First-principles data

the (001) beta-cobalt surface (8.7-Å-thick slab) was studied in PBEsol, where its work function equals 4.8 eV. In the lab, Co (fcc, Fm-3m) shows a work function of 5 eV.